Crystal & Symmetry & Case & Method & Remark & Result \\
\hline
orthorhombic NiSi & Pnma, #62 & Cl randomly substituted for Si, concentration 24% on the silicon sublattice, 12.0 per 100 sites overall & LDA on PBEsol geometries & a cell changed shape, which a film might not allow & density of states at the Fermi level 0.40 states/(eV atom) \\
TS for S penetration into the Si/Ti-terminated Ti$_{5}$Si$_{3}$(0001) surface & - & 2.1 sulfur atoms nm⁻², on the path linking the energetically preferred shallow (≤ 2.15 Å) and deeper (2.15–4.3 Å) subsurface positions & rev-vdW-DF2 & - & S height above the topmost atoms of the clean surface -2.58 Å; nearest S–Ti separation 2.22 Å; QTAIM charge of S -1.24 e \\
fluorinated α-Al2O3(0001), with 10.2 F per nm² & - & reaction Al* + 3 F* + CH3COOH(g) → Al vacancy + AlF2(CH3COO)(g) + HF(g) at a top Al atom (originally bonded to 3 F and 3 O), in a rebuilt form of the surface, 1.37 nm² cell & r²SCAN+rVV10 & this method missed its lab check on which materials etch; the surface has many rebuilt forms, and lower ones may exist & overall reaction energy per removed atom 4.30 eV \\
reaction 1/2 [NiCl2]2(g) → Ni(s) + Cl2(g) & - & - & optB88-vdW//rev-vdW-DF2 & this method missed its lab check, putting depositions too far uphill & ΔE$_{elec}$ of reaction 0.93 eV; ΔG$_{rxn}$ (200 °C, each gas at 1 bar) 0.80 eV; ΔG$_{rxn}$ (300 °C, each gas at 1 bar) 0.78 eV; ΔG$_{rxn}$ (400 °C, each gas at 1 bar) 0.75 eV \\
cubic C & Fd$\bar{3}$m, #227 & As–C complex (As$_{C}$–C$_{i}$), charge -1, Cs symmetry, local vibrational mode: the 5th highest of 5 found about its light atoms, mostly of atoms other than the defect's C & DFT (r2SCAN) & the defect has a further local mode, which wasn't calculated & vibrational frequency in the harmonic approximation 1387 cm⁻¹; ω$_{harm}$ (¹²C → ¹³C at the defect's C) 1385 cm⁻¹ \\
amorphous In-Ga oxide (In:Ga = 1:1) & - & O atom (bonded to 2 In and 1 Ga; 2.96 Å from the defect) (the higher in coupling of 2 such) at interstitial H (charge -1; as H on metal; nearest metals In at 1.8 Å, In at 2.0 Å, Ga at 3.1 Å, Ga at 3.5 Å and Ga at 3.7 Å) & DFT (r2SCAN) & such values missed their lab check; a learned potential made the glass; usually not the lowest form at this charge & ¹⁷O quadrupole coupling C_Q (eQV_zz/h) 4.71 MHz; EFG asymmetry parameter η 0.70 \\
gas-phase oxidative addition RhCp(CO) + HF → RhHCpF(CO) & - & - & r²SCAN-D4//ωB97X-D3(BJ) & the same calculation in ωB97M-V missed its lab check on transition metals' reaction enthalpies & molar reaction enthalpy Δ$_{r}$H at T = 298 K -93.6 kJ mol⁻¹ \\
cubic BN & - & missing B atom (VB), net spin moment: 2 μB for charge -1, 1 μB for charge -2 & r²SCAN + one-dimensional multiphonon theory with HSE06 coupling & the carrier changes its orbital on the way; from an extrapolated curve; other routes probably dominate; such values missed their lab check badly, and real capture can be far faster & σ$_{p}$(T = 300 K) for direct multiphonon capture of a hole at a defect of charge -2 3.1e-22 cm² \\
SiI3N(C(CH3)(NCH3))(CH3) adsorbed on Co/Si-terminated CoSi2(110) & - & - & detailed balance with unit sticking on optB88-vdW//rev-vdW-DF2 & the same calculation in rev-vdW-DF2 missed its lab check on binding energies; a lower, chelated state may have been missed; some starts fell apart, so it may be short-lived & log10 of the thermal desorption rate constant k$_{des}$ in s⁻¹ at 200 °C 9.6; log10 of the thermal desorption rate constant k$_{des}$ in s⁻¹ at 300 °C 11.6; log10 of the thermal desorption rate constant k$_{des}$ in s⁻¹ at 400 °C 13.0 \\
the gas-phase dissociative electron attachment e⁻ + Ti(SiH3)(NMe2)3 → Ti(SiH3)(NMe2)2⁻ + NMe2 & - & - & ωB97M-V//ωB97X-D3(BJ) & not checked against measurements & thermodynamic threshold energy at 0 K 2.58 eV \\
vacuum-separated ZrO$_{2}$ (101) slab containing 6 cation planes and constructed from the tetragonal structure (space group P42/nmc) & - & hkl in the 3.6 × 3.6 × 5.2 Å cell setting, 2 H$_{2}$O/45 Å² adsorbed on each face & r²SCAN+rVV10 & not checked against measurements & average bond length of 3-fold coordinated surface O 2.15 Å; average bond length of 4-fold coordinated surface O 2.26 Å; mean cation–OH bond distance for 1-fold coordinated OH at the surface 2.01 Å; average M–OH bond length for surface OH coordinated to 3 cations 2.35 Å \\
glassy Ta$_{2}$O$_{5}$ & - & reaction Ta-O + HBr → Ta-Br + H-O of one molecule with one Ta-O bond, at one 1.9 Å bond picked for a low transition state and for a low product, with the attacked Ta bonded to 5 O, and the leaving O to 2 Ta at an angle of 147° to the bond, at the transition state & r²SCAN+rVV10 & a learned potential made the glass; the attacked bond doesn't fully break & magnitude of the imaginary frequency with all other glass atoms fixed 232 cm⁻¹; distance between the attacked Ta and the leaving O 1.96 Å; Ta(attacked)–Br(molecule) distance 3.20 Å; r(Br_mol···H_transferred) 1.53 Å; distance between the leaving O and the transferred H 1.48 Å \\
regular Si–N bond near the nitrided SiO$_{2}$/Si(001) interface & - & 1.5 Å into the amorphous SiO2 from interface 1, total charge 0, reaction: Si-N + NH3 → Si-NH2 + H-N & r²SCAN+rVV10 & one path at one site in one model; the bonds that change differ from those named; not checked against measurements & formation energy of the initial state from the neutral site and gas-phase NH$_{3}$ 1.13 eV; apparent reaction barrier measured from the isolated neutral site and gaseous NH$_{3}$ 1.87 eV; energy of the reaction-path end point relative to the neutral site and NH$_{3}$ at infinite separation 1.63 eV \\
4H-SiC & - & Mo substitutional on Si (MoSi), 4H phase, 1×10²⁰ defects/cm³ on Si k sites, +1 charge state, spin moment 1 μ$_{B}$ each, excluding scattering by free carriers, isotropic average & HSE06 (partly with r²SCAN force constants) + T-matrix and Boltzmann transport & the same calculation in r2SCAN missed its lab check on dopants that give free carriers; the defect's scattering is probably a little low; leaves out scattering by the defect's spin or reorientation; rough, as its electronic state depends on the k-points; the force constants are rough & LTC at room temperature with the defect modelled solely by changes in interatomic force constants 259 W/(m·K) \\
tetragonal IrO$_{2}$ & P4$_{2}$/mnm, #136 & Ca substitutional on Ir (CaIr) & DFT (r2SCAN) & - & partial charge on calcium from Bader analysis 1.58 e; local magnetic moment on Ca 0 μ_B; relaxation volume 8.7 Å³; nearest Ca–O separation 2.12 Å \\
amorphous In-Ga-Zn oxide (In:Ga:Zn = 3:2:1) & - & metal atom (of those within 4 Å) whose 1s level changes most at interstitial H (charge +1) & r²SCAN ΔSCF & not checked against measurements; a learned potential made the glass; without the cell's charged background, about 0.2 eV higher per unit of positive charge; some sites include a lasting rearrangement of the glass & mean Ga 2p core-level binding-energy shift over 16 Ga sites (relative to the Ga mean in the defect-free film) 0.19 eV; lowest Ga 2p chemical shift from the mean gallium binding energy in the defect-free film (16 sites where the atom is gallium) -0.35 eV; Ga 2p core-level binding energy shift relative to the Ga average in the defect-free film (maximum over 16 sites where the atom is Ga) 0.64 eV; avg. ΔBE(Ga 2p) (12 sites bonded to 4 O, vs. mean Ga BE of the defect-free film) 0.21 eV; avg. ΔBE(Ga 2p) (4 sites bonded to 5 O, vs. mean Ga BE of the defect-free film) 0.11 eV; mean In 3d core-level binding-energy shift over 12 In sites (relative to the In mean in the defect-free film) 0.22 eV \\
breakdown of surface-bound SiH$_{3}$SiH$_{2}$SiH$_{2}$ to adsorbed SiH$_{2}$SiH$_{2}$ and SiH$_{3}$ fragments on (010)-oriented ScSi (Sc/Si surface termination, unit cell edges c < a < b) & - & - & RPBE//rev-vdW-DF2 & an adsorbate has partly split & E$_{a}$ from the adsorbed reactant 0.39 eV \\
Ga at the Si site near the SiO$_{2}$-on-Al$_{0.25}$Ga$_{0.75}$N polar-face interfaces & - & 2.0 Å inside the a-SiO$_{2}$ layer, measured from interface 2 with the N-face (000$\bar{1}$) of Al$_{0.25}$Ga$_{0.75}$N, site bonded to 1 N atoms and 3 O atoms & HISS & one site in one model; not converged with the cell's size; a broken-symmetry spin state; the same calculation in HSE06 missed its lab check & effective Hubbard correlation energy U of the defect at charge 0 1.45 eV \\
Si & - & complex of a substitutional Au dopant and an interstitial vanadium atom, net spin moment: 2 μB for charge 0, 3 μB for charge -1 & hybrid DFT (HSE06) & - & acceptor ionization energy (0/−) 0.73 eV; (0/−) defect level below the bottom of the conduction band 0.41 eV \\
the gas-phase protolysis SiHCl3 + CH3CH2OH → SiHCl2OCH2CH3 + HCl & - & - & CCSD(T)//ωB97X-D3(BJ) & the same calculation in ωB97M-V missed its lab check on activation energies; part of the path wasn't followed, so the barrier may be higher & enthalpy barrier at 298 K with respect to the free reactants on the singlet potential energy surface 47.4 kJ mol⁻¹ \\
a free-standing (0001) film of 6 cation layers cut from wurtzite (P63mc) AlN & - & 2×2 cell, with 1 × (F⁻ added on the positive face and H⁺ added on the negative face) per 33 Å² cell, faces named by its polarization as cut & r²SCAN+rVV10 & not checked against measurements; the film left that phase as it relaxed, and what it became depends on the search; sensitive to the arrangement of H & vacuum-level shift on going from the negatively to the positively polarised face 3.83 eV \\
wurtzite AlN with Ga on 12.5% of the cation sites and La on 12.5% of the cation sites & - & stress-free, one quasi-random Al36Ga6La6N48 cell, lowest unconstrained path found for polarization reversal in 48 formula units & r²SCAN+rVV10 & - & saddle-point volume per cation site 23.57 Å³; lattice parameter ratio c/a of the transition-state structure 1.618; computed E$_{g}$ (at the transition state) 2.49 eV \\
monoclinic HfO$_{2}$ & P2$_{1}$/c, #14 & W–Zr complex (WHf–ZrHf), charge 0, spin 1, about C1 symmetry, nucleus: Hf with 7 O at 2.04 to 2.25 Å, 3.41 Å from the atom with the most spin & PBEsol on HSE06 geometries & hardly checked against measurements for such a metal; the isotropic part lacks core polarization & isotropic component of the ¹⁷⁷Hf hyperfine tensor 10.2 MHz; ¹⁷⁷Hf anisotropic hyperfine parameter b (A∥ = a + 2b) 0.33 MHz \\
P substituting for Ta in amorphous Ta$_{50}$C$_{25}$N$_{25}$ & - & site-averaged & DFT (r2SCAN) & not checked against measurements; a learned potential made the glass & E$_{sub}$ (vs. bulk P and bulk Ta) 2.12 eV \\
Si-terminated C49-TiSi$_{2}$(021) with Sc in place of one Si atom 5.4 Å below the surface & - & b the longest axis and a the shortest & r²SCAN+rVV10 on rescaled rev-vdW-DF2 geometries & the same calculation in rev-vdW-DF2 missed its lab check on pure metals; the real surface would probably be partly covered by its own adatoms & Sc_Si defect formation energy with chemical potentials from solid Sc and solid Si 1.10 eV \\
α-AlF3(01-12) at its sixfold site & - & reaction Al(PMe3)* + PMe3(g) → Al(PMe3)2* at a top Al atom (originally bonded to 6 F), 1.92 nm² cell & ωB97M-V//r²SCAN+rVV10 & not checked against measurements; a state may be metastable & ligand-uptake reaction energy 0.73 eV \\
reaction of W(NH$_{2}$)$_{2}$F$_{4}$ with NH$_{3}$ to form W(NH$_{2}$)$_{3}$F$_{3}$ and HF in the gas phase & - & - & PW6B95-D3(BJ)//ωB97X-D3(BJ) & the same calculation in ωB97M-V missed its lab check on activation energies & enthalpy barrier at 298 K with respect to the free reactants on the singlet potential energy surface 71.2 kJ mol⁻¹ \\
CH$_{3}$CHI on Ir(111) in the presence of preadsorbed acac (3.1 ligands/nm²) & - & 1.61 nm² cell, acac: acetylacetonate & rev-vdW-DF2 & the layer rearranges into a higher form than its reference, and a lower one may exist; the layer has a lower arrangement that the search missed; the search may have missed a lower arrangement of the layer & minimum bond length from adsorbed-species carbon to surface iridium 2.04 Å; minimum bond length from adsorbed-species iodine to surface iridium 2.67 Å; d$_{max}$(C-H) within the adsorbate 1.11 Å; C-C bond length of the adsorbed species 1.51 Å; r(C–I) within the adsorbate 2.31 Å \\
reconstructed amorphous SiO$_{2}$ with OH, plus 4.1 HF per nm² & - & recoil ejection of SiF2(OH) from the surface, one run with SiF$_{2}$(OH) recoiling as a unit at an initial 15.33 eV along the outward normal, bound to the surface by 1 Si–O bond, its Si starting 2.76 Å below the uppermost atom, 1.45 nm² supercell at 0 K & r²SCAN molecular dynamics & a learned potential made the glass & magnetic moment summed over the atomic spheres of the SiF$_{2}$(OH) at 131.8 fs 0.27 μ_B; magnetic moment summed over the atomic spheres of the SiF$_{2}$(OH) at 200.8 fs 0.46 μ_B; magnetic moment summed over the atomic spheres of the SiF$_{2}$(OH) at 271.3 fs 0.47 μ_B; magnetic moment summed over the atomic spheres of the SiF$_{2}$(OH) at 343.3 fs 0.42 μ_B; magnetic moment summed over the atomic spheres of the SiF$_{2}$(OH) at 418.3 fs 0.46 μ_B; magnetic moment summed over the atomic spheres of the SiF$_{2}$(OH) at 494.8 fs 0.48 μ_B \\
amorphous Ga-Zn oxide (Ga:Zn = 5:1) & - & Zn atom (bonded to 4 O; 2.81 Å from the defect) at an O vacancy holding two H (charge 0; as two H on metals; the missing O was bonded to 3 Ga; nearest metals Ga at 1.7 Å, Ga at 1.9 Å, Ga at 2.1 Å, Zn at 2.9 Å and Ga at 3.0 Å) & DFT (r2SCAN) & not checked against measurements; a learned potential made the glass; with the core hole its sign may differ & initial-state ΔBE(Zn 1s) vs. the Zn mean in the defect-free film 0.38 eV; initial-state zinc 1s core-electron binding energy minus that of the same atom without the defect -0.12 eV \\
ordered Hf$_{0.5}$Zr$_{0.5}$O$_{2}$ & Pc, #7 & La–La complex (LaZr–LaZr), polar orthorhombic phase, Hf and Zr in alternate (001) planes, charge -1, spin 1/2, about C1 symmetry, nucleus: Hf with 7 O at 1.98 to 2.30 Å, 3.97 Å from the atom with the most spin & PBEsol on HSE06 geometries & this charge is never the stable one & net spin within the atom's Voronoi cell 0.007 electrons \\
Si→W substitution at the coincident-site-lattice interface of C54 TiSi$_{2}$(001) and two-layer graphene & - & 1 solute per 0.59 nm², 1:4 surface-cell match, 0.1° rotation, graphene strained -2.8% and -3.4%, a < b < c setting & rev-vdW-DF2 & not checked against measurements; an idealized interface, with no sites tried inside the graphene & solute binding energy at the most stable site relative to a substitutional site in bulk TiSi$_{2}$, negative if bound -1.55 eV \\